Ni₃Si/O-terminated diamond(111) interface
functional: r2SCAN with HSE06 band edges
remark: this method failed its lab check
n-type barrier height: 4.26 eV
p-type barrier height: 1.04 eV

I4̄2m Cu₂WS₄(001)/I4₁/amd ThCl₄(001) junction
functional: r2SCAN+rVV10 with HSE06 band edges
valence-band edge of the film above that of the substrate: 1.55 eV
conduction-band edge of the film above that of the substrate: -1.22 eV

Pca21 ZrO2(100) on Ibam Ba2ZnBi2(010)
functional: r2SCAN+rVV10 with HSE06 band edges
valence-band edge of the film above that of the substrate: -5.08 eV
conduction-band edge of the film above that of the substrate: 0.39 eV

Aea2 Si₂CN₄(100)/Pnma Sr₃SiO(010) stack
functional: r2SCAN+rVV10
work of separation per unit area: 1.80 J/m2
minimum interfacial distance: 1.62 angstrom
interface dipole (ID): 2.28 eV

Cmce LaOS(201) on Fm-3m PbSe(100)
functional: r2SCAN+rVV10 with HSE06 band edges
valence-band edge of the film above that of the substrate: -0.52 eV

interstitial F at the C54-TiSi₂(111)/Si(001) interface, 1.12×10¹⁴ per cm²
functional: hybrid DFT (HSE06)
remark: another sort of site lies lower; an idealized interface; the same calculation in r2SCAN failed its lab check
energy of the interstitial configuration in the interior of silicon, measured from the primary interface site: 2.02 eV
ΔE (interface interstitial minus main interface site): 0.00 eV
interstitial impurity energy in bulk C54-TiSi₂ relative to the main interface site: 3.46 eV

C2/m Hf₂Te(001)/P6̄2m TaN(101̄1) stack
functional: r2SCAN+rVV10
work of separation per unit area: 1.74 J/m2
minimum interfacial distance: 2.23 angstrom
Φ(film) − Φ(substrate): -0.63 eV

Fm-3m TiC(100) on P-62m TaN(11-20)
functional: r2SCAN+rVV10
minimum interfacial distance: 1.48 angstrom